According to DFT (r2SCAN), the (11-20) surface plane of Zr<sub>2</sub>AlC MAX phase (space group P6<sub>3</sub>/mmc) (8.2 Å thick film) has a surface energy of 2.04 J/m².

At the DFT (r2SCAN) level, Bi substituting for Li in LiPt2 (space group Fd-3m) (25% Bi) shows a density of states within about 0.4 eV of the Fermi level of 0.461 states/eV per atom.